Simulation summary

Q: What does PET-MAD give for Sc3Sb2Se (Immm, no. 71) (temperature: 1200)?
A: The difference between the largest and the smallest expansion along the cell's axes, from 300 K to 1200 K, in dynamics under a universal potential is 1.6 10⁻⁶/K.

Q: What does PET-MAD give for Pd3Sn4 (C2/m, no. 12) (temperature: 1200)?
A: The difference between the largest and the smallest expansion along the cell's axes, from 300 K to 1200 K, in dynamics under a universal potential is 25.9 10⁻⁶/K.